Calculations on the (110) surface plane of MgSc5Ni4 in P4/mmm (8.9 Å thick) with DFT (r2SCAN) yield a surface energy of 1.32 J m⁻².

With DFT (r2SCAN), we obtain for the (010) surface plane of V4Pd in Fmmm (8.5 Å thick) a surface energy of 2.38 J m⁻².

With rev-vdW-DF2, we obtain for the (11-20) surface of InAuCuBi in P3m1 (6.5 Å film) (remark: doubtful: it includes the strain energy of another functional's geometry) a surface energy of 0.79 J m⁻².

Calculations on the (010) surface plane of Sr2Ga2Al in C2/m (4.6 Å thick) with MACE-MPA-0 (machine-learned potential) yield a surface energy of 0.57 J m⁻².

With PET-MAD-S 1.6 (machine-learned potential), we obtain for the (110) surface plane of Zr2ZnIn in P4/mmm (8.6 Å thick) a surface energy of 1.64 J m⁻².

Calculations on the (11-20) surface plane of V4C2PS in P-6m2 (6.1 Å thick) with DFT (r2SCAN) yield a surface energy of 2.15 J m⁻².

Calculations on the (001) surface of AgBS2 in C2/c (6.9 Å film) with BEEF-vdW (remark: doubtful: it includes the strain energy of another functional's geometry) yield a surface energy of 0.29 J m⁻².

Calculations on the (100) surface of YPt3As in I4mm (8.0 Å film) with DFT (LDA) (remark: doubtful: it includes the strain energy of another functional's geometry) yield a surface energy of 1.73 J m⁻².

With optB88-vdW, we obtain for the (10-10) surface plane of LiYCu2P2 in P-3m1 (10.2 Å thick) (remark: doubtful: it includes the strain energy of another functional's geometry) a surface energy of 1.74 J m⁻².

Calculations on the (110) surface plane of ZnIn8 in I4/mmm (14.0 Å thick) with DFT (LDA) (remark: doubtful: it includes the strain energy of another functional's geometry) yield a surface energy of 0.51 J m⁻².

Calculations on the (110) surface of CoNiCuAl3 in P4mm (8.1 Å film) with DFT (r2SCAN) (remark: doubtful: it includes the strain energy of another functional's geometry) yield a surface energy of 1.77 J m⁻².

Calculations on the (110) surface of Heusler MnFe2Al in Fm-3m (4.0 Å film) with PET-OMat-S (machine-learned potential) (remark: not the ground state) yield a surface energy of 2.27 J m⁻².

With BEEF-vdW, we obtain for the (110) surface plane of MnCu2Ga in Fm-3m (8.3 Å thick) (remark: doubtful: it includes the strain energy of another functional's geometry) a surface energy of 1.19 J m⁻².

With r2SCAN+D3(BJ), we obtain for the (11-20) surface plane of TaTi2SiC4 in P3m1 (4.9 Å thick) a surface energy of 2.29 J m⁻².

Calculations on the (10-10) surface plane of Ca2HfIr3 in P63/mmc (14.7 Å thick) with hybrid DFT (HSE06) (remark: doubtful: it includes the strain energy of another functional's geometry) yield a surface energy of 1.40 J m⁻².

Calculations on the (010) surface plane of In3Ga2P2As3 in Cm (6.2 Å thick) with hybrid DFT (HSE06) yield a surface energy of 0.66 J m⁻².

Calculations on the (11-20) surface plane of Cs3GaF6 in R-3 (13.4 Å thick) with DFT (LDA) (remark: doubtful: it includes the strain energy of another functional's geometry) yield a surface energy of 0.32 J m⁻².

Calculations on the (110) surface plane of NiAlS2 in I-42d (5.5 Å thick) with DFT (LDA) (remark: doubtful: it includes the strain energy of another functional's geometry) yield a surface energy of 0.74 J m⁻².

Calculations on the (100) surface plane of SrRhZn in P4/nmm (9.0 Å thick) with hybrid DFT (HSE06) (remark: doubtful: it includes the strain energy of another functional's geometry) yield a surface energy of 0.85 J m⁻².

With DFT (r2SCAN), we obtain for the (11-20) surface of CrV2MoN4 in P3m1 (4.1 Å film) a surface energy of 2.85 J m⁻².

Calculations on the (110) surface plane of ZrAg5 in P4/mmm (4.1 Å thick) with DFT (PBEsol) yield a surface energy of 1.31 J m⁻².

Calculations on the (101) surface plane of BaSr2Sc2O6 in I4/mmm (8.0 Å thick) with SCAN+rVV10 (remark: doubtful: it includes the strain energy of another functional's geometry) yield a surface energy of 0.87 J m⁻².

With PET-OMat-S (machine-learned potential), we obtain for the (001) surface plane of Ti6TaCo5 in Immm (12.6 Å thick) a surface energy of 1.83 J m⁻².

With DFT (PBEsol), we obtain for the (100) surface plane of calcium hafnium sulfide in Pnma (10.4 Å thick) a surface energy of 0.73 J m⁻².

With r2SCAN+rVV10, we obtain for the (100) surface plane of CaRh2Ge2 in I4/mmm (4.1 Å thick) a surface energy of 1.71 J m⁻².

Calculations on the (010) surface of Y7Pd2Se2 in Imm2 (22.7 Å film) with optB88-vdW (remark: doubtful: it includes the strain energy of another functional's geometry) yield a surface energy of 1.58 J m⁻².

Calculations on the (10-10) surface plane of PbCdSe2 in P63mc (3.7 Å thick) with DFT (r2SCAN) yield a surface energy of 0.29 J m⁻².

Calculations on the (101) surface plane of NaFeP in P4/nmm (9.8 Å thick) with DFT (r2SCAN) (remark: doubtful: it includes the strain energy of another functional's geometry) yield a surface energy of 1.04 J m⁻².

With hybrid DFT (HSE06), we obtain for the (100) surface of LaAu3As2 in P-1 (8.4 Å film) (remark: doubtful: it includes the strain energy of another functional's geometry) a surface energy of 0.62 J m⁻².

With DFT (r2SCAN), we obtain for the (100) surface of ZrTaCoSi2 in I-4m2 (3.8 Å film) (remark: doubtful) a surface energy of 1.98 J m⁻².

With DFT (LDA), we obtain for the (010) surface plane of monoclinic Ba2BiSbO6 (6.0 Å thick) (remark: doubtful: it includes the strain energy of another functional's geometry) a surface energy of 0.98 J m⁻².

Calculations on the (10-10) surface plane of MgIn2 in P-62m (9.7 Å thick) with DFT (PBEsol) yield a surface energy of 0.62 J m⁻².